Computed values

We ran DD-RSH-CAM on a neutral missing S atom (next to 2 Cd and 3 Pb) in orthorhombic CdPb3S4 (Imm2) (supercell of 24 atoms) and found that its calculated widest gap near the Fermi level is 1.021 eV and its calculated gap between filled and empty levels is 1.021 eV.